[r2SCAN] amorphous InGaZnO4 generated with a cooling rate of 3 K/ps, O atom (bonded to 3 Ga; 2.52 Å from the defect) at an O vacancy holding one H (charge +1; as H on metal; the missing O was bonded to 2 Ga and 1 Zn; nearest metals Ga at 1.8 Å, Ga at 2.0 Å, Zn at 2.7 Å, Zn at 2.9 Å and Zn at 3.2 Å) (remark: not checked against measurements; a learned potential made the glass; without the cell's charged background, about 0.2 eV higher per unit of positive charge; with the core hole its sign may differ): initial-state O 1s binding-energy shift (relative to its element's mean in the defect-free film) = 0.26 eV, initial-state O 1s binding-energy shift (relative to the same atom without the defect) = -0.09 eV